DFT results

Task: estimate the MACE-MPA-0 (machine-learned potential) result for Mg4CuAg (P4/mmm, tetragonal).
Answer: formation enthalpy -0.11 eV atom⁻¹